First-principles data

HSE06 predicts that tin replacing germanium (4-fold site) in orthorhombic La2Rh4ZnGe3 in C222 (site fraction 1/9) has a density of states within about 0.4 eV of the Fermi level of 0.463 states/eV per atom.
r²SCAN gives the (110) surface of Ta3Nb4Mn in P4/mmm (4.5 Å film) a spin polarisation near the Fermi level of 1.32 % and a largest spin moment on one atom of 3.517 μB.
LDA gives the neutral silver self-interstitial in tetragonal Ca2Pd3AgAs4 in P-4m2 (40 atoms per supercell, pure elements as reference) (remark: doubtful: it includes the strain energy of another functional's geometry) a defect formation energy of 1.11 eV.
r²SCAN predicts that a neutral cesium vacancy (site 1 of 2) in rhombohedral Cs4CdNi3F12 in R-3m (40-atom simulation cell) has a calculated widest gap near the Fermi level of 2.689 eV and a calculated gap between filled and empty levels of 0.000 eV.